When CuCr$_2$O$_7$·2H$_2$O [P2$_1$/c, no. 14] is calculated with r2SCAN+U+rVV10, the average Cu Bader charge is 1.36 e, the average Cr Bader charge is 2.20 e, the average O Bader charge is -0.93 e and the average H Bader charge is 0.65 e.
We ran r2SCAN+rVV10 on RbAuHfTe$_3$ [P2$_1$/m, no. 11] and found that its average Rb Bader charge is 0.78 e, its average Au Bader charge is -0.35 e, its average Hf Bader charge is 1.86 e and its average Te Bader charge is -0.76 e.
We ran r2SCAN on Hf$_5$TaRu$_6$ [Immm, no. 71] and found that its average Hf Bader charge is 1.57 e, its average Ta Bader charge is 1.17 e and its average Ru Bader charge is -1.50 e.
When Sr$_5$Pt$_2$Au [I4/mcm, no. 140] is calculated with r2SCAN, the average Sr Bader charge is 1.21 e, the average Pt Bader charge is -1.90 e and the average Au Bader charge is -2.18 e.
When Sr2NiRh4Sn3 [P-4m2] is calculated with r2SCAN, the average Sr Bader charge is 1.41 e, the average Ni Bader charge is -0.06 e, the average Rh Bader charge is -0.88 e and the average Sn Bader charge is 0.25 e.
When Zr$_5$NbC$_6$ [C2/m, no. 12] is calculated with r2SCAN, the average Zr Bader charge is 1.99 e, the average Nb Bader charge is 1.90 e and the average C Bader charge is -1.98 e.
When Tm2In [P63/mmc] is calculated with r2SCAN, the average Tm Bader charge is 1.08 e and the average In Bader charge is -2.16 e.
We ran r2SCAN on Ca$_5$In$_2$P$_6$ [Pbam, no. 55] and found that its average Ca Bader charge is 1.44 e, its average In Bader charge is 0.71 e and its average P Bader charge is -1.44 e.
When Y$_3$CoNi$_3$ [C2/m, no. 12] is calculated with r2SCAN, the average Y Bader charge is 1.56 e, the average Co Bader charge is -0.81 e and the average Ni Bader charge is -1.29 e.
We ran r2SCAN on ZrIr4Si2 [Pnma] and found that its average Zr Bader charge is 1.86 e, its average Ir Bader charge is -1.15 e and its average Si Bader charge is 1.37 e.
When Ir$_{11}$Zn$_6$B$_5$ [Pmm2, no. 25] is calculated with r2SCAN, the average Ir Bader charge is -0.48 e, the average Zn Bader charge is 0.67 e and the average B Bader charge is 0.26 e.
We ran r2SCAN+rVV10 on Na$_2$Pb$_3$HfSe$_6$ [C2/m, no. 12] and found that its average Na Bader charge is 0.85 e, its average Pb Bader charge is 0.96 e, its average Hf Bader charge is 2.10 e and its average Se Bader charge is -1.12 e.
We ran r2SCAN+rVV10 on Ca5Ga2Sb6 [Pbam] and found that its average Ca Bader charge is 1.41 e, its average Ga Bader charge is 0.21 e and its average Sb Bader charge is -1.24 e.
When Ba$_2$Au$_3$In$_4$Ge [P$\bar{4}$m2, no. 115] is calculated with r2SCAN, the average Ba Bader charge is 1.31 e, the average Au Bader charge is -1.11 e, the average In Bader charge is 0.32 e and the average Ge Bader charge is -0.57 e.
We ran r2SCAN+U on Mn$_3$Fe$_2$Cr(PO$_4$)$_6$ [P1, no. 1] and found that its average Mn Bader charge is 2.03 e, its average Fe Bader charge is 1.80 e, its average Cr Bader charge is 2.01 e, its average P Bader charge is 3.90 e and its average O Bader charge is -1.46 e.
When SmAu2In [Fm-3m] is calculated with r2SCAN, the average Sm Bader charge is 1.64 e, the average Au Bader charge is -1.02 e and the average In Bader charge is 0.40 e.
When BaSnCl$_6$ [Cc, no. 9] is calculated with r2SCAN+rVV10, the average Ba Bader charge is 1.66 e, the average Sn Bader charge is 2.13 e and the average Cl Bader charge is -0.63 e.
We ran r2SCAN+rVV10 on BaCaAs [I4/mmm, no. 139] and found that its average Ba Bader charge is 1.17 e, its average Ca Bader charge is 1.18 e and its average As Bader charge is -2.03 e.
When C2H6NiO6 [P21/c] is calculated with r2SCAN+U+rVV10, the average Ni Bader charge is 1.42 e, the average H Bader charge is 0.46 e, the average C Bader charge is 1.68 e and the average O Bader charge is -1.26 e.
We ran r2SCAN on Ti$_4$AgAu [P4/mmm, no. 123] and found that its average Ag Bader charge is -1.04 e and its average Au Bader charge is -1.32 e.
We ran r2SCAN on Sc$_8$GeAs$_3$Te$_4$ [R$\bar{3}$m, no. 166] and found that its average Sc Bader charge is 1.61 e, its average Ge Bader charge is -1.99 e, its average As Bader charge is -1.86 e and its average Te Bader charge is -1.33 e.
We ran r2SCAN+rVV10 on SrSe3 [Aea2] and found that its average Sr Bader charge is 1.53 e and its average Se Bader charge is -0.51 e.
We ran r2SCAN+rVV10 on Ba$_2$InZrS$_5$ [Cmc2$_1$, no. 36] and found that its average Ba Bader charge is 1.47 e, its average In Bader charge is 1.28 e, its average Zr Bader charge is 1.92 e and its average S Bader charge is -1.23 e.
We ran r2SCAN on CsBe$_2$(BO$_3$)F$_2$ [R32, no. 155] and found that its average Cs Bader charge is 0.93 e, its average Be Bader charge is 1.77 e, its average B Bader charge is 2.42 e, its average O Bader charge is -1.69 e and its average F Bader charge is -0.91 e.